Computed values

## Cs2Na3AgF6 (C2, no. 5)
r²SCAN results
lowest zone-center optical phonon frequency (negative if imaginary): 45.96 cm-1
mean clamped-ion dielectric constant: 2.242
orientationally averaged refractive index in the long-wavelength limit: 1.497